First-principles data

bimolecular surface reaction of Zn(C₂H₅)₂ and MoOF₄ adsorbates to Zn(C₂H₅)₂F and MoOF₃ adsorbates on the (110) face of molybdenum by r²SCAN+rVV10//rev-vdW-DF2 (remark: the same calculation in rev-vdW-DF2 missed its lab check; the barrier may be too low, as DFT didn't follow the whole path) => activation barrier with respect to the separately adsorbed reactants 0.29 eV
reaction Ru(tmm)* + O* → Ru* + CH2C(CH2)CH2O* on Ru(10-15), tmm: trimethylenemethane by rev-vdW-DF2 (remark: this method missed its lab check; only an estimate, as no saddle converged) => activation barrier with respect to the separately adsorbed reactants 2.25 eV